Calculated properties

hydroxylated h-La2O3(0001) (10.0 OH nm⁻²), band of the bend of OH bonded to Hf and two La (the 4th highest in wavenumber of 4 such; one mode per cell) at the reacting site before the step O-HfCl3* + H2O → O-HfCl2(OH)* + HCl (earlier: HfCl4 binds at O-H and loses Cl as HCl), 1.2 nm² cell
functional: PBEsol
remark: not checked against measurements; one of several forms of this termination; less sure, as it couples to atoms that were held
infrared intensity (per cell, field normal to the surface): 6.3 km/mol

β-Si3N4 (space group P6_3/m), O_N-O_i associate, on the N site with 3 Si neighbours at a mean 1.74 Å, net spin 1 μB at charge -2 and 0 μB at charge -3
functional: DD-r2SCAN
remark: one charge is never the lowest (negative U); one vibration describes it poorly; such barriers missed their lab check, and real ones can be far lower
classical capture barrier from the configuration-coordinate curves (electron capture at charge -2): 0.08 eV
Marcus capture barrier (electron capture at charge -2): 0.02 eV
Marcus capture barrier (hole capture at charge -3): 1.49 eV

bare (001) surface of monoclinic HfO2, intact adsorbed Mo(CO)6, coverage 0.95 per nm²
functional: r2SCAN on r2SCAN+rVV10 geometries
remark: the surface is metastable, as it has a lower form; a bond of the surface opens
shift of the vacuum level by the adsorbate (relative to the adsorbate-free surface): 0.44 eV

hafnon (HfSiO4), Si_Hf-V_O associate, charge -2, C1 symmetry
functional: HSE06 at r2SCAN's lattice
mean distance from Si to 2 O neighbours (for the defect's Si): 1.891 Å

bare RuAl(110), ordered monolayer of the thiol C7H8S (R-SH → RS* + ½ H2, R = benzyl), 3.19 molecules per nm², 2 per cell
functional: rev-vdW-DF2
remark: this kind of calculation missed its lab check; r2SCAN+rVV10's magnetism here may be an artefact; such changes were mostly too negative; a ring has leant over, and binds through its carbons
change in work function on coating: -1.37 eV

SiCl4* → SiCl3* + Cl* on Si-terminated tetragonal WSi2(112) with 4.8 Cl/nm² preadsorbed, 1.24 nm² cell
functional: RPBE//rev-vdW-DF2
remark: the barrier may be too high, as the path starts above the reactants' lowest state; the surface itself rearranges; the layer rearranges into a higher form than its reference, and a lower one may exist; the reactant is unbound in this method, so this means little
activation barrier from the adsorbed reactant: 2.99 eV

gaseous LaCp3, name: tris(cyclopentadienyl)lanthanum
functional: G0W0@ωB97X-D3(BJ)//ωB97X-D3(BJ)
remark: not checked against measurements
binding energy of occupied level 1 (counted from the highest, with levels of like energy grouped): 7.5 eV
binding energy of occupied level 2 (counted from the highest, with levels of like energy grouped): 8.2 eV
binding energy of occupied level 3 (counted from the highest, with levels of like energy grouped): 8.7 eV
binding energy of occupied level 4 (counted from the highest, with levels of like energy grouped): 12.1 eV
binding energy of occupied level 5 (counted from the highest, with levels of like energy grouped): 12.8 eV
binding energy of occupied level 6 (counted from the highest, with levels of like energy grouped): 13.0 eV

the transition state of the gas-phase protolysis MoO2BrF + HF → MoO2F2 + HBr, singlet path
functional: ωB97X-D3(BJ)
magnitude of the imaginary frequency: 611 cm-1
total Hirshfeld charge on the first reactant's atoms: 0.09 e

AlN with dual cation substitution by Ga (8.33%) and La (8.33%) in the layered-hexagonal (h-BN-type) phase, layers held planar, stress-free, one quasi-random Al40Ga4La4N48 cell
functional: r2SCAN+rVV10
effective coordination number of Al: 4.2
mean bond length of Al: 1.943 Å
effective coordination number of Ga: 4.5
mean bond length of Ga: 2.015 Å
effective coordination number of La: 4.7
mean bond length of La: 2.313 Å

amorphous In-Zn oxide (In:Zn = 2:1), O atom (bonded to 3 In; 3.31 Å from the defect) at interstitial H (charge +1; as a hydroxyl; nearest metals In at 2.6 Å, In at 2.7 Å, In at 2.7 Å, Zn at 2.8 Å and In at 2.9 Å)
functional: r2SCAN
remark: not checked against measurements; a learned potential made the glass; includes a lasting rearrangement of the glass; without the cell's charged background, about 0.2 eV higher per unit of positive charge; with the core hole its sign may differ
initial-state O 1s binding-energy shift (relative to its element's mean in the defect-free film): 0.03 eV
initial-state O 1s binding-energy shift (relative to the same atom without the defect): -0.01 eV

Al_i in amorphous NbN, relaxed from the largest voids, mean over sites
functional: RPBE on r2SCAN geometries
remark: not checked against measurements; a learned potential made the glass; an estimate, as the glass settled further at some sites; the glass settled further at some sites
solution energy (against bulk Al): 0.14 eV

the reaction Ni(CO)4* → Ni(CO)3* + CO* on Al-terminated NiAl(100)
functional: RPBE//rev-vdW-DF2
remark: this method puts whole depositions too far uphill
reaction energy (each species adsorbed separately): -1.06 eV

MoTe2 (2H polytype, P63/mmc) containing 2.6×10²⁰ F atoms per cm³ on 1% of its Te lattice sites, bulk layered crystal, periodic array of neutral dopants, at the undoped r2SCAN+rVV10 lattice, site symmetry m, no spin-orbit coupling
functional: r2SCAN on r2SCAN+rVV10 geometries
remark: not checked against measurements; another form is close in energy, and other methods may prefer it; other states lie between the host-like edges
theoretical change in the band gap on doping (between the host-like band edges): 0.004 eV

W (space group Pm-3n), C trapped at a vacancy, the lowest of the inequivalent W sites, C next to 6 W, including the vacancy's formation, C taken from diamond
functional: RPBE on rescaled r2SCAN geometries
remark: not checked against measurements
solution energy (without zero-point energy): 3.59 eV

ZrI4 on the Al-terminated (110) surface of D0₂₃ ZrAl3
functional: RPBE//rev-vdW-DF2
remark: the same calculation in rev-vdW-DF2 missed its lab check
adsorption energy (negative if bound): -1.27 eV
formation energy (against Zr(s), HI(g) and H2(g)): -6.34 eV

a-SiO2 with free OH at 1.4 per nm², reaction Si* + 4 Hacac(g) → Si vacancy holding 4 H + Si(acac)4(g) at a top Si atom (originally bonded to 4 O), 1.45 nm² cell
functional: ωB97M-V//r2SCAN+rVV10
remark: r2SCAN+rVV10 missed its lab check on which materials etch; a state may be metastable; another Si also takes a fifth neighbour, which the equation doesn't show; one patch of a glass that a learned potential made; the site is in a strained three-membered ring; the surface is metastable, as it has a lower form
overall reaction energy per atom removed: -1.64 eV

extra C atom at an interstitial site near the amorphous Al2O3/amorphous InGaZn4O7 interface, 0.1 Å into the amorphous Al2O3 from interface 2, bonded to 2 O + 1 Zn at charge +3, bonded to 1 Ga + 1 O + 1 Zn at charge 0
functional: r2SCAN
remark: one site in one model; includes a wider rearrangement of the stack; the defect moves or rebonds away from this site; the same calculation in HSE06 missed its lab check
effective correlation energy U (charge +1): -1.70 eV

substitutional zinc on an titanium site in a-TiB2, mean over sites
functional: RPBE on r2SCAN geometries
remark: not checked against measurements; a learned potential made the glass
substitution energy (against bulk Zn and bulk Ti): 2.60 eV

gas-phase conversion of WO2ClF to WO2F2 via protonolysis by HF with release of HCl
functional: ωB97X-D3(BJ)
activation entropy at 298 K and 1 bar (from separated reactants, singlet path): -149.5 J/(mol K)
zero-point contribution to the activation enthalpy (from separated reactants, singlet path): -3.3 kJ/mol

aqueous conversion of [NiCl4(H2O)2]⁻ (octahedral, doublet) to [NiCl4(H2O)]⁻ (square pyramidal, doublet), balanced by liquid water
functional: ωB97M-V/SMD//B3LYP-D4 with no outer waters
remark: not checked against measurements
standard Gibbs energy change at 25 °C: -0.1 kJ/mol

thermal ALD of Ni on Ni(111) from Ni(iPr-dad)2, then NH3, doses: 10 Pa for 2 s then 100 Pa for 10 s, with 5 s purges, iPr-dad: 1,4-diisopropyl-1,4-diazabutadiene
functional: a mean-field microkinetic model on rev-vdW-DF2 (worse than guessing on published processes)
remark: this model missed its lab check; the model has no sink for the precursor's carbon, so any that stays limits growth; no sign that the precursor is stable; saturation is unsure, as dense layers rebuild the surface; rests on which adsorbates are assumed to crowd each other; the precursor may go on decomposing, so the real window may end far lower; the film may be impure
highest temperature of the ALD window (scanned from 50 to 400 °C): 400 °C

a-In–Ga–Zn–O with cation ratio In:Ga:Zn = 1:3:2, O atom (neighbours Ga at 1.86 Å (which has 4 O), Ga at 1.92 Å (4 O), Ga at 1.95 Å (3 O); 2.98 Å from the defect) at an O vacancy (charge 0; the missing O was bonded to 2 Ga and 1 Zn; nearest metals Ga at 1.6 Å, Ga at 1.7 Å, Zn at 1.8 Å, Ga at 3.7 Å and Zn at 3.9 Å), 1 eV broadening, energy scale calibrated to ZnO's measured peak
functional: r2SCAN with a full core hole
remark: not checked against measurements; a learned potential made the glass
peak cross-section of the O K-edge absorption (1st of 3 peaks): 1.00 Mb
peak cross-section of the O K-edge absorption (2nd of 3 peaks): 1.05 Mb
peak cross-section of the O K-edge absorption (3rd of 3 peaks): 0.40 Mb

(2×2)-O_fcc/Ir(111) at θ_O = 0.25, O atom (bonded to H and C; donating an H bond to O) of intact adsorbed EtCOOH, coverage 0.98 per nm²
functional: r2SCAN on r2SCAN+rVV10 geometries
remark: at best metastable, as a reacted form is lower
Bader charge of O (ground state): -1.22 e
Bader charge of O (with the core hole, counting its charge): -0.76 e
adsorbate's gain of Bader electrons with the core hole (which overstates the charge transfer): 0.44

aqueous [Ce(H2PO4)2(H2O)7]²⁺, tricapped trigonal prismatic, singlet, ligand bound by 2 phosphoryl O, protonated at phosphoryl O ×4; ligand, in any protonation state: phosphate
functional: ωB97M-V/SMD//B3LYP-D4 with no outer waters
HOMO energy: -11.050 eV
LUMO energy (may be a diffuse state): -2.785 eV
continuum solvation energy: -1128.8 kJ/mol
dipole moment (about the center of mass): 38.20 D